Computed values

the monoanion [Zn(C₆H₅O₇)(H₂O)₃]⁻ in water solution (octahedral, singlet, ligand bound by 1 alcohol OH and 2 carboxyl O, protonated at coordinated alcohol O; ligand, in any protonation state: citrate) was studied in B3LYP-D4/C-PCM with no outer waters, where its d(O–H) of the most positively charged hydrogen equals 0.971 angstrom, its zero-point vibrational energy equals 499.5 kJ/mol and its CN(Zn) equals 6.

Within rev-vdW-DF2 with HSE06 band edges, bromine incorporated on the selenium sublattice in α-arsenic triselenide (Wyckoff 4e, CN = 2 (As), ⟨d⟩ = 2.43 Å, μ = μ(pure element) for each species) (remark: not checked against measurements) is found to have a formation energy ΔEf with the Fermi level at the center of the bandgap of 0.31 eV and a q minimizing the formation energy E_f(q) at EF = Eg/2 above the VBM of 1 e.

Within HSE06, vacant N site near the junction of Si₂N₂O with the (001) surface of Si (0.7 Å deep in the a-Si₂N₂O layer measured from interface 2, bonded to 3 Si) (remark: one site in one model; one charge is only metastable; the defect moves or rebonds away from this site; this method missed its lab check; includes rebonding) is found to have a vertical charge transition level above the Si VBM (charge 0 → +1) of 0.10 eV, an E_relax after vertical transition (0 → +1) of 1.21 eV and an offset ΔQ of the potential energy minima in the configuration coordinate diagram, +1/0 of 9.9 amu^½ Å.

Within RPBE//rev-vdW-DF2, the surface reaction AlHBr₂* → AlHBr* + Br* on the Al-terminated γ-TiAl(110) surface is found to have a transition-state energy relative to the adsorbed reactant of 0.32 eV and a saddle-point energy with respect to the gaseous reactant of -1.12 eV.

a slab model of the orthorhombic Pca21 HfO₂ (001) surface (free-standing, 6 cation layers) (polarization axis c, 1×2 in-plane supercell with 2 H⁺ bound to the negatively poled face and 2 OH⁻ to the positively poled face, 1 Zr replacing Hf per 52 Å² in the latter's outermost cation layer) was studied in r2SCAN on r2SCAN+rVV10 geometries (remark: not checked against measurements), where its solution energy (taking up monoclinic ZrO2 and giving off monoclinic HfO2) equals -0.112 eV per Zr.

Within r²SCAN, an O atom (neighbours Ga at 1.80 Å (which has 4 O), Zn at 1.94 Å (4 O), Zn at 1.95 Å (4 O)) in melt-quenched amorphous InGaZnO₄ (quench rate 3 K/ps) (sample 1, generated by quenching, no defect introduced) (remark: not checked against measurements; a learned potential made the glass) is found to have an initial-state O 1s core-level shift (CLS) from the mean O binding energy in the defect-free film of -0.43 eV.

Cp(ads) → cyclo[CCHCHCHCH](ads) + H(ads) on the Si-terminated (111) surface of CoSi₂ was studied in r2SCAN+rVV10//rev-vdW-DF2 (remark: not checked against measurements), where its reaction energy with each species adsorbed separately equals -0.14 eV.

Within HSE06 on r2SCAN geometries, an In atom (neighbours O at 2.08, 2.14, 2.26 and 2.32 Å; H at 2.01 Å; nearest metal Ga at 2.96 Å; 2.01 Å from the defect) at an O vacancy holding one H (charge 0; as H on metal; the missing O was bonded to 1 In, 1 Ga and 1 Zn; nearest metals Ga at 1.8 Å, In at 2.1 Å, Zn at 2.5 Å, Ga at 2.9 Å and Zn at 3.1 Å) in In-Ga-Zn oxide (amorphous, 1:2:1 metal atomic ratio) (remark: not checked against measurements; a learned potential made the glass; it may ionize in a larger cell; this method's Ga and In couplings were 30 to 70% too small in two measured radicals; the isotropic part lacks core polarization; this form is never the stable one in HSE06) is found to have a ¹¹⁵In Fermi contact hyperfine coupling of 2357 MHz, a principal value of A(¹¹⁵In) with the smallest magnitude of 2304 MHz, a ¹¹⁵In A-tensor principal value (middle by absolute value) of 2307 MHz and a principal value of A(¹¹⁵In) with the largest magnitude of 2459 MHz.

Within B2GP-PLYP-D3(BJ)//ωB97X-D3(BJ), the gas-phase dissociation Si(OH)(OMe)2 → Si(OH)(OMe) + OCH3 (remark: not checked against measurements) is found to have an energy required to break the bond at T = 0 K of 2.86 eV.

Within r2SCAN+rVV10, Si(111):H (one H per top Si atom) after 7.8 nm⁻² of the H is displaced by F (1.15 nm² surface cell) is found to have a q_Si from Bader analysis before modification, averaged over surface Si that will bond to 1 added F of 0.67 e, a mean Bader charge of surface Si bonded to 1 added F, after modification of 0.88 e, a mean d(Si–Si) of intact back bonds, pre-modification, surface Si receiving 1 added F of 2.346 angstrom and a mean Si–Si back-bond length after modification, intact back bonds of surface Si bonded to 1 added F of 2.344 angstrom.

Within HSE06 + Boltzmann transport with a constant relaxation time, orthorhombic YNiGe₂ (space group Cmcm, No. 63) (structure optimized with r2SCAN, axes chosen so that b > c > a) (remark: the same calculation in r2SCAN missed its lab check on Hall coefficients for a constant mean free path; a component's sign depends on the scattering that is assumed) is found to have an ordinary Hall effect (OHE) coefficient in a weak a-axis magnetic field at 295 K (negative for electrons) of 4.71 ×10⁻¹⁰ m³/C, an ordinary Hall effect (OHE) coefficient in a weak b-axis magnetic field at 295 K (negative for electrons) of -0.006 ×10⁻¹⁰ m³/C, an ordinary part of the weak-field Hall coefficient at 295 K for H//c (RH < 0 if electron-like) of 0.851 ×10⁻¹⁰ m³/C and an ordinary RH at 295 K (low-field limit, directional average, negative if electron-like) of 1.85 ×10⁻¹⁰ m³/C.

Sn on Ga's site in wurtzite GaN (space group P63mc) (charge +1, no free-carrier scattering, averaged over directions) was studied in r2SCAN + T-matrix and Boltzmann transport (remark: this method missed its lab check on dopants that give free carriers; the defect's scattering is probably a little low), where its lattice thermal conductivity (LTC) with 1 × 10^17 defects/cm^3 at T = 300 K equals 240 W/(m·K), its lattice component of the thermal conductivity at 300 K with 1 × 10¹⁸ defects per cm³ equals 239 W/(m·K), its lattice heat conductivity for 1 × 10¹⁹ defects per cubic centimeter at 300 K equals 225 W/(m·K), its κL at 300 K with 1 × 10²⁰ defects/cm³ equals 160 W/(m·K) and its lattice thermal conductivity κL (300 K, 1e21 defects/cm³) equals 68.8 W/(m·K).

Within scalar-relativistic r2SCAN, an isolated pair of neutral Se and Kr atoms (lowest electronic state found, spin-unrestricted) is found to have a ⟨S²⟩ at 2.2 Å of 0.00, a ⟨S²⟩ at 2.4 Å of 0.00, a ⟨S²⟩ at 2.6 Å of 2.01, a ⟨S²⟩ at 2.8 Å of 2.01, a ⟨S²⟩ at 3 Å of 2.01 and a ⟨S²⟩ at 3.25 Å of 2.01.

gaseous WI⁻ (quintet, anion of: tungsten monoiodide) was studied in ωB97X-D3(BJ) (remark: a ground state's spin is unsure), where its W–I interatomic distance equals 2.689 angstrom.

Within HSE06 on r2SCAN geometries, a Ga atom (neighbours O at 1.79, 1.82, 1.89 and 1.90 Å; nearest metal Ga at 2.89 Å; 4.61 Å from the defect) at an O vacancy holding two H (charge +1; as H2; the missing O was bonded to 3 Ga; nearest metals Ga at 1.7 Å, Ga at 2.6 Å, Ga at 2.8 Å, Ga at 2.9 Å and Ga at 3.4 Å) in amorphous GaZnO_x (Ga/Zn = 5/1) (remark: not checked against measurements; a learned potential made the glass; this method's Ga and In couplings were 30 to 70% too small in two measured radicals; the isotropic part lacks core polarization; this form is never the stable one in HSE06) is found to have a Ga-69 isotropic HFCC of 19.1 MHz, a ⁶⁹Ga principal hyperfine coupling (smallest in magnitude) of 18.4 MHz, a ⁶⁹Ga HFC tensor principal value of intermediate magnitude of 18.7 MHz and a ⁶⁹Ga hyperfine coupling Azz (largest-magnitude principal value) of 20.3 MHz.

Within LAK on r2SCAN geometries, an In atom (neighbours O at 2.09, 2.16, 2.18, 2.24 and 2.34 Å; H at 2.20 Å; nearest metal Zn at 2.91 Å; 2.09 Å from the defect) at an O vacancy holding one H (charge 0; as H on metal; the missing O was bonded to 1 In, 1 Ga and 2 Zn; nearest metals Zn at 1.9 Å, Ga at 2.0 Å, In at 2.1 Å, Zn at 2.3 Å and Zn at 3.4 Å) in In-Ga-Zn oxide (amorphous, 1:1:2 metal atomic ratio) (remark: not checked against measurements; a learned potential made the glass; it may ionize in a larger cell; the isotropic part lacks core polarization; this form is never the stable one in HSE06) is found to have a ¹¹⁵In Fermi contact hyperfine coupling of 85.0 MHz, a principal value of A(¹¹⁵In) with the smallest magnitude of 82.0 MHz, a ¹¹⁵In A-tensor principal value (middle by absolute value) of 82.0 MHz and a principal value of A(¹¹⁵In) with the largest magnitude of 90.0 MHz.

Within harmonic transition-state theory on rev-vdW-DF2, the reaction Co(tmeda)Cl2* + AlH(CH3)2* → Co(tmeda)Cl* + AlH(CH3)2Cl* on Al/Co-terminated CoAl(110) (tmeda: tetramethylethylenediamine) (remark: this method missed its lab check on barriers; only an estimate, as no saddle converged; further bonds break past the saddle) is found to have a log10 of the forward rate coefficient in s⁻¹ per surface site at 200 °C, for unit coverages of the reactants of 8.0, a log10 of the forward rate coefficient in s⁻¹ per surface site at 300 °C, for unit coverages of the reactants of 8.5, a log10 of the forward rate coefficient in s⁻¹ per surface site at 400 °C, for unit coverages of the reactants of 8.8 and a log10 of the backward rate constant in site⁻¹ s⁻¹ at 300 °C and unit coverages of 5.4.

Within a collision-limit estimate on ωB97M-V//PBE0-D3(BJ), the gas-phase reaction ReCl3 → ReCl2 + Cl (remark: not checked against measurements; a ground state's spin is unsure) is found to have a log10 of the upper-bound first-order rate constant (s⁻¹) in the high-pressure limit at 200 °C of -19.5, a log10 of the upper-bound first-order rate constant (s⁻¹) in the high-pressure limit at 300 °C of -13.4 and a log10 of the upper-bound first-order rate constant (s⁻¹) in the high-pressure limit at 400 °C of -9.2.

Within rev-vdW-DF2//r2SCAN+rVV10, CF₂ on bare alpha-MoO₃(010) (coverage 0.77 × 10¹⁴ cm⁻², molecular state) (remark: not checked against measurements; electrons probably enter the slab's conduction band, so it's sensitive to the cell and method) is found to have an adsorption energy, negative when adsorption is favourable of -2.17 eV.

the gas-phase dissociative ionization e⁻ + NEt2 → CH3CH2NCH2⁺ + CH3 + 2 e⁻ (parent molecule: diethylaminyl radical) was studied in ωB97M-V//ωB97X-D3(BJ) (remark: not checked against measurements), where its thermochemical onset at 0 K equals 9.87 eV.

Within optB88-vdW//rev-vdW-DF2, an adlayer of MeCp on Si-terminated ZrSi2(021) (axes c < a < b) (1.53 nm² cell) (remark: not checked against measurements) is found to have an average formation energy per adsorbate at a coverage of 4.6 nm⁻², relative to gas-phase CH₄ and H₂ of 6.02 eV.

Cl substituting for one Cu atom at a depth of 2.5 Å in Cu(110) was studied in BEEF-vdW on rescaled rev-vdW-DF2 geometries (remark: the same calculation in rev-vdW-DF2 missed its lab check on pure metals), where its formation energy of substitutional Cl on the Cu site relative to HCl(g) − 1/2 H₂(g) and Cu(s) equals 2.12 eV and its energy of segregation from the corresponding site 3.7 Å deep to this site (negative if favorable) equals -0.09 eV.

subsurface interstitial F under the Mo(110) surface (1.8 F atoms/nm², most stable site 2.15 to 4.3 Å deep) was studied in rev-vdW-DF2, where its smallest of the three fluorine vibration frequencies in the rigid-lattice approximation equals 360 cm-1, its middle of three vibrational eigenfrequencies with only the F atom free to move equals 523 cm-1 and its F vibrational frequency (highest of three modes, frozen lattice) equals 531 cm-1.

Phosphorus incorporated on the oxygen sublattice in ferroelectric lithium tantalate (space group R3c, No. 161) was studied in r²SCAN, where its nearest-neighbour distance dNN of P (neighbour: O), charge +7 equals 1.53 angstrom, its magnitude of the P displacement from its lattice site for defect charge +7 equals 2.09 angstrom, its nearest-neighbour distance dNN of P (neighbour: O), charge +5 equals 1.52 angstrom, its magnitude of the P displacement from its lattice site for defect charge +5 equals 1.42 angstrom, its nearest-neighbour distance dNN of P (neighbour: O), charge +3 equals 1.62 angstrom and its magnitude of the P displacement from its lattice site for defect charge +3 equals 1.38 angstrom.